Relaxed structures from a DFT study of these cases:
- H2 adsorbed on AlN(0001), with NH2 on three in four of the top Al atoms and NH3 on the rest, carrying the product of Ru(PhEt)(Et-chd) → Ru(PhEt)* + Et-chd
- the reaction Ru(PhEt)* + H2 → RuH(PhEt·H)* on AlN(0001), with NH2 on three in four of the top Al atoms and NH3 on the rest, carrying the product of Ru(PhEt)(Et-chd) → Ru(PhEt)* + Et-chd
- the reaction Ru(PhEt)* + H2 → Ru(H2)* + PhEt (with the co-reactant's H-H bond parted) on AlN(0001), with NH2 on three in four of the top Al atoms and NH3 on the rest, carrying the product of Ru(PhEt)(Et-chd) → Ru(PhEt)* + Et-chd

They can include metastable forms and reference structures, such as a clean host or a free molecule. Learned potentials proposed many of the starting structures, and made any amorphous part.

A slab (Al48C8H48N60Ru), relaxed in r2SCAN+rVV10 with the first 57 atoms held:
165
Lattice="10.7517 0 0 -5.3759 9.3113 0 0 0 32.5" pbc="T T F"
H 1.787 0.009 6
H -0.886 1.552 6
H 1.786 3.095 6
H 7.163 3.113 6
H 4.49 4.656 6
H 1.787 6.216 6
H 7.163 6.199 6
H -0.885 7.759 6
H 1.787 9.303 6
N 7.169 0.002 7.022
N 4.48 1.552 7.023
N 9.854 1.552 7.022
N 1.793 3.106 7.022
N 7.169 3.103 7.022
N -0.896 4.656 7.023
N 4.478 4.656 7.022
N -3.583 6.209 7.023
N 1.793 6.206 7.022
N -0.897 7.76 7.023
N 4.48 7.759 7.023
N -3.583 9.31 7.023
Al 3.621 0.063 7.587
Al 0.896 1.552 7.617
Al 6.199 1.552 7.587
Al 3.62 3.041 7.587
Al -1.755 3.167 7.587
Al 0.823 4.656 7.587
Al 6.272 4.656 7.617
Al -1.755 6.144 7.587
Al 3.62 6.271 7.587
Al 0.896 7.76 7.617
Al 6.199 7.759 7.587
Al 3.621 9.248 7.587
N 3.584 0 9.482
N 8.96 0 9.482
N 0.896 1.552 9.482
N 6.272 1.552 9.482
N -1.792 3.104 9.482
N 3.584 3.104 9.482
N 0.896 4.656 9.482
N 6.272 4.656 9.482
N -1.792 6.207 9.482
N 3.584 6.207 9.482
N -4.48 7.759 9.482
N 0.896 7.759 9.482
Al 1.792 0 10.07
Al 7.168 0 10.07
Al -0.896 1.552 10.07
Al 4.48 1.552 10.07
Al 1.792 3.104 10.07
Al 7.168 3.104 10.07
Al -0.896 4.656 10.07
Al 4.48 4.656 10.07
Al -3.584 6.207 10.07
Al 1.792 6.207 10.07
Al -0.896 7.759 10.07
Al 4.48 7.759 10.07
N -0.889 1.545 11.949
N 1.788 3.098 11.948
N 7.171 3.106 11.945
N 4.481 4.655 11.949
N 1.79 6.215 11.948
N 1.794 0.004 11.956
N 4.479 1.551 11.959
N -0.896 4.658 11.957
N 7.162 6.207 11.953
N -0.896 7.758 11.955
N 4.482 7.764 11.955
N 1.787 9.307 11.95
Al 8.953 0.003 12.569
Al 0.896 1.55 12.589
Al 6.279 1.554 12.559
Al -1.786 3.093 12.556
Al 3.577 3.105 12.558
Al 0.904 4.657 12.555
Al 6.273 4.652 12.566
Al -1.799 6.211 12.568
Al 3.582 6.211 12.552
Al -4.477 7.765 12.573
Al 0.892 7.761 12.584
Al -1.792 9.306 12.575
N 6.279 1.566 14.436
N -1.771 3.087 14.429
N 3.576 3.109 14.444
N 6.268 4.645 14.441
N 0.908 4.661 14.432
N 3.585 6.213 14.427
N 3.595 0 14.466
N 0.9 1.551 14.469
N -1.812 6.201 14.458
N -4.478 7.768 14.462
N 0.885 7.758 14.463
N 3.565 9.308 14.452
Al 4.489 1.57 14.976
Al -0.889 4.647 14.965
Al 4.482 4.665 15.021
Al 4.477 7.761 15.003
Al 1.804 0.012 15.106
Al 7.144 0.004 15.078
Al 9.86 1.533 15.087
Al 1.781 3.112 15.085
Al 7.194 3.112 15.066
Al 1.794 6.212 15.064
Al 7.139 6.192 15.066
Al -0.903 7.745 15.097
N 1.919 0.125 16.948
N 6.919 0.079 16.918
N 9.894 1.35 16.926
N 4.549 1.571 16.927
N 1.606 3.092 16.934
N 7.336 3.2 16.877
N -0.83 4.623 16.895
N 4.351 4.733 16.891
N 7.031 6.234 16.942
N 1.804 6.366 16.914
N -0.894 7.597 16.947
N 4.366 7.768 16.926
H 5.249 0.828 17.138
H 3.696 5.481 17.106
H 3.862 3.912 17.23
H -0.02 4.03 17.165
H -1.714 4.208 17.221
H -0.707 5.579 17.248
H 0.93 6.801 17.203
H -3.729 7.211 17.23
H 3.391 7.503 17.15
H 4.539 8.734 17.236
H 3.629 1.32 17.301
H 1.735 2.15 17.297
H 7.133 0.959 17.369
H 9.046 1.115 17.419
H 4.918 2.403 17.385
H 7.993 2.645 17.404
H -2.903 5.824 17.378
H 1.069 0.226 17.487
H -0.313 1.989 17.489
H 1.903 5.569 17.526
H 4.934 7.093 17.537
H -1.73 7.382 17.468
H -0.344 8.258 17.48
H 1.835 8.629 17.515
H -2.783 8.897 17.47
H 6.707 3.649 17.555
H 2.073 3.721 17.568
Ru 5.714 5.322 18.476
H -1.461 3.402 19.641
H 3.941 3.505 19.926
H -2.531 5.78 19.864
C 4.9 4.017 20.001
C 7.26 5.271 19.97
C 7.294 3.831 20.241
C 6.089 3.206 20.251
H 6.007 2.136 20.433
H 8.466 2.061 20.435
C 4.875 5.4 20.382
C 6.136 6.07 20.373
C 8.606 3.147 20.465
H 3.952 5.913 20.628
H 6.234 7.121 20.622
C -1.485 3.55 21.786
H -1.35 4.631 21.838
H -0.507 3.079 21.899
H 8.642 3.255 22.63
H 6.022 4.551 22.949
H 5.942 4.58 23.689

A slab (Al48C8H46N60Ru), relaxed in r2SCAN+rVV10 with the first 57 atoms held:
163
Lattice="10.7517 0 0 -5.3759 9.3113 0 0 0 32.5" pbc="T T F"
H 1.787 0.009 6
H -0.886 1.552 6
H 1.786 3.095 6
H 7.163 3.113 6
H 4.49 4.656 6
H 1.787 6.216 6
H 7.163 6.199 6
H -0.885 7.759 6
H 1.787 9.303 6
N 7.169 0.002 7.022
N 4.48 1.552 7.023
N 9.854 1.552 7.022
N 1.793 3.106 7.022
N 7.169 3.103 7.022
N -0.896 4.656 7.023
N 4.478 4.656 7.022
N -3.583 6.209 7.023
N 1.793 6.206 7.022
N -0.897 7.76 7.023
N 4.48 7.759 7.023
N -3.583 9.31 7.023
Al 3.621 0.063 7.587
Al 0.896 1.552 7.617
Al 6.199 1.552 7.587
Al 3.62 3.041 7.587
Al -1.755 3.167 7.587
Al 0.823 4.656 7.587
Al 6.272 4.656 7.617
Al -1.755 6.144 7.587
Al 3.62 6.271 7.587
Al 0.896 7.76 7.617
Al 6.199 7.759 7.587
Al 3.621 9.248 7.587
N 3.584 0 9.482
N 8.96 0 9.482
N 0.896 1.552 9.482
N 6.272 1.552 9.482
N -1.792 3.104 9.482
N 3.584 3.104 9.482
N 0.896 4.656 9.482
N 6.272 4.656 9.482
N -1.792 6.207 9.482
N 3.584 6.207 9.482
N -4.48 7.759 9.482
N 0.896 7.759 9.482
Al 1.792 0 10.07
Al 7.168 0 10.07
Al -0.896 1.552 10.07
Al 4.48 1.552 10.07
Al 1.792 3.104 10.07
Al 7.168 3.104 10.07
Al -0.896 4.656 10.07
Al 4.48 4.656 10.07
Al -3.584 6.207 10.07
Al 1.792 6.207 10.07
Al -0.896 7.759 10.07
Al 4.48 7.759 10.07
N 7.17 3.105 11.947
N 4.481 4.653 11.95
N -3.587 6.21 11.947
N 1.788 9.305 11.949
N 1.794 0.007 11.954
N -0.889 1.547 11.952
N 4.475 1.551 11.956
N 1.786 3.103 11.955
N -0.894 4.655 11.957
N 1.791 6.211 11.953
N -0.891 7.757 11.953
N 4.48 7.761 11.958
Al 8.954 0.004 12.565
Al 6.272 1.549 12.55
Al 0.898 1.553 12.592
Al -1.786 3.096 12.556
Al 3.575 3.105 12.565
Al 0.901 4.659 12.573
Al 6.273 4.658 12.558
Al -1.795 6.209 12.561
Al 3.583 6.204 12.561
Al -4.475 7.768 12.563
Al 0.896 7.757 12.587
Al -1.791 9.303 12.571
N 8.945 0.001 14.449
N 6.267 1.555 14.426
N -1.784 3.091 14.438
N 6.277 4.657 14.426
N -1.804 6.199 14.442
N 3.594 6.204 14.443
N -4.475 7.778 14.448
N 0.898 1.554 14.474
N 3.572 3.104 14.451
N 0.895 4.667 14.462
N 0.898 7.755 14.467
N -1.779 9.299 14.458
Al 4.479 1.558 14.981
Al 7.165 3.109 15.011
Al -0.907 4.647 14.986
Al 4.484 7.761 14.981
Al 1.809 0.013 15.096
Al 7.152 0.006 15.076
Al 9.857 1.534 15.088
Al 1.778 3.113 15.103
Al 4.495 4.65 15.051
Al 1.807 6.214 15.093
Al 7.152 6.209 15.055
Al -0.891 7.735 15.086
N 1.95 0.136 16.937
N -0.794 1.38 16.934
N 4.524 1.508 16.923
N 7.233 3.038 16.875
N 1.619 3.137 16.947
N 4.521 4.534 16.897
N -0.891 4.672 16.933
N 1.941 6.32 16.94
N 7.026 6.264 16.892
N -0.846 7.53 16.927
N 4.434 7.8 16.923
N 1.595 9.284 16.926
H 8.186 2.82 17.143
H 5.272 0.827 17.169
H 3.607 1.153 17.233
H 6.716 2.241 17.222
H -0.127 4.052 17.24
H -0.657 5.657 17.163
H 3.498 7.463 17.206
H 4.562 8.79 17.2
H -0.1 1.994 17.35
H 3.77 3.978 17.29
H -3.782 7.196 17.285
H 1.722 8.337 17.273
H 1.903 2.303 17.446
H 4.739 2.381 17.414
H 2.53 5.671 17.441
H 5.139 7.218 17.375
H -1.711 7.326 17.409
H 1.116 0.314 17.481
H 7.515 0.565 17.535
H 1.861 3.945 17.5
H -1.749 4.461 17.47
H 4.52 5.385 17.452
H -3.056 5.746 17.514
H 1.091 6.457 17.471
H -0.295 8.162 17.492
H -2.817 8.826 17.45
H 9.171 1.344 17.564
Ru 6.394 4.502 18.302
H 6.062 1.953 19.541
H 8.56 2.24 19.676
C 5.912 3.022 19.727
C 5.526 5.6 19.948
H 5.359 6.678 19.96
H -1.489 3.79 20.133
C 7.127 3.763 20.08
C 6.895 5.165 20.195
C 8.443 3.097 20.356
C 4.631 3.42 20.35
H -3.053 5.858 20.437
C 4.433 4.747 20.457
H 3.948 2.687 20.77
H 3.571 5.173 20.962
C 8.558 2.602 21.799
H 7.757 1.896 22.025
H 9.514 2.105 21.978
H 8.469 3.436 22.496

A slab (Al48C8H46N60Ru), relaxed in r2SCAN+rVV10 with the first 57 atoms held:
163
Lattice="10.7517 0 0 -5.3759 9.3113 0 0 0 32.5" pbc="T T F"
H 1.787 0.009 6
H -0.886 1.552 6
H 1.786 3.095 6
H 7.163 3.113 6
H 4.49 4.656 6
H 1.787 6.216 6
H 7.163 6.199 6
H -0.885 7.759 6
H 1.787 9.303 6
N 7.169 0.002 7.022
N 4.48 1.552 7.023
N 9.854 1.552 7.022
N 1.793 3.106 7.022
N 7.169 3.103 7.022
N -0.896 4.656 7.023
N 4.478 4.656 7.022
N -3.583 6.209 7.023
N 1.793 6.206 7.022
N -0.897 7.76 7.023
N 4.48 7.759 7.023
N -3.583 9.31 7.023
Al 3.621 0.063 7.587
Al 0.896 1.552 7.617
Al 6.199 1.552 7.587
Al 3.62 3.041 7.587
Al -1.755 3.167 7.587
Al 0.823 4.656 7.587
Al 6.272 4.656 7.617
Al -1.755 6.144 7.587
Al 3.62 6.271 7.587
Al 0.896 7.76 7.617
Al 6.199 7.759 7.587
Al 3.621 9.248 7.587
N 3.584 0 9.482
N 8.96 0 9.482
N 0.896 1.552 9.482
N 6.272 1.552 9.482
N -1.792 3.104 9.482
N 3.584 3.104 9.482
N 0.896 4.656 9.482
N 6.272 4.656 9.482
N -1.792 6.207 9.482
N 3.584 6.207 9.482
N -4.48 7.759 9.482
N 0.896 7.759 9.482
Al 1.792 0 10.07
Al 7.168 0 10.07
Al -0.896 1.552 10.07
Al 4.48 1.552 10.07
Al 1.792 3.104 10.07
Al 7.168 3.104 10.07
Al -0.896 4.656 10.07
Al 4.48 4.656 10.07
Al -3.584 6.207 10.07
Al 1.792 6.207 10.07
Al -0.896 7.759 10.07
Al 4.48 7.759 10.07
N 7.17 3.105 11.947
N 4.481 4.653 11.949
N 7.165 6.21 11.947
N 1.788 9.306 11.95
N 1.794 0.008 11.952
N -0.889 1.548 11.951
N 4.476 1.551 11.956
N 1.786 3.103 11.954
N -0.894 4.655 11.957
N 1.79 6.211 11.953
N -0.891 7.757 11.953
N 4.48 7.761 11.958
Al 8.954 0.004 12.565
Al 6.272 1.55 12.551
Al 0.898 1.553 12.592
Al -1.786 3.097 12.557
Al 3.575 3.105 12.565
Al 0.901 4.659 12.574
Al 6.273 4.658 12.558
Al -1.795 6.209 12.561
Al 3.582 6.204 12.56
Al -4.475 7.769 12.562
Al 0.896 7.757 12.587
Al -1.791 9.303 12.57
N 8.945 0.001 14.449
N 6.267 1.557 14.429
N -1.785 3.091 14.44
N 6.277 4.657 14.426
N -1.803 6.199 14.441
N 3.594 6.203 14.442
N -4.475 7.779 14.445
N 0.897 1.553 14.473
N 3.571 3.104 14.45
N 0.895 4.668 14.462
N 0.898 7.756 14.467
N -1.779 9.299 14.458
Al 4.478 1.558 14.982
Al 7.165 3.11 15.016
Al -0.908 4.648 14.988
Al 4.483 7.76 14.978
Al 1.809 0.013 15.096
Al 7.152 0.007 15.076
Al 9.857 1.534 15.089
Al 1.778 3.113 15.103
Al 4.494 4.649 15.051
Al 1.808 6.214 15.092
Al 7.152 6.21 15.051
Al -0.891 7.735 15.086
N 1.949 0.136 16.938
N -0.796 1.38 16.935
N 4.524 1.509 16.924
N 7.237 3.046 16.882
N 1.617 3.139 16.946
N 4.52 4.529 16.896
N -0.896 4.674 16.935
N 1.941 6.321 16.938
N 7.027 6.272 16.886
N -0.845 7.532 16.927
N 4.435 7.795 16.918
N 1.594 9.286 16.926
H 8.188 2.819 17.15
H 5.273 0.83 17.171
H 3.607 1.155 17.234
H 6.711 2.257 17.234
H -0.135 4.052 17.245
H -0.659 5.658 17.164
H 3.499 7.463 17.204
H 4.57 8.784 17.195
H 3.767 3.979 17.291
H -3.783 7.208 17.272
H 1.726 8.341 17.277
H -0.107 1.997 17.355
H 4.736 2.385 17.41
H 2.534 5.676 17.44
H 5.14 7.21 17.368
H -1.708 7.332 17.412
H 1.115 0.32 17.48
H 7.503 0.575 17.537
H 1.902 2.308 17.45
H 1.855 3.951 17.495
H -1.757 4.468 17.47
H 4.535 5.377 17.458
H -3.056 5.759 17.512
H 1.091 6.457 17.469
H -0.29 8.163 17.489
H -2.819 8.831 17.456
H 9.17 1.326 17.564
Ru 6.402 4.519 18.304
H 6.085 1.985 19.574
H 8.591 2.305 19.712
C 5.927 3.055 19.745
C 5.522 5.633 19.934
H 5.347 6.71 19.929
C 7.136 3.81 20.093
H -1.482 3.867 20.163
C 6.893 5.212 20.19
C 8.457 3.164 20.385
C 4.643 3.452 20.363
H -3.06 5.913 20.422
C 4.435 4.778 20.453
H 3.965 2.719 20.791
H 3.57 5.205 20.953
C 8.567 2.682 21.832
H -1.224 2.2 22.024
H 7.774 1.966 22.058
H 8.461 3.52 22.522
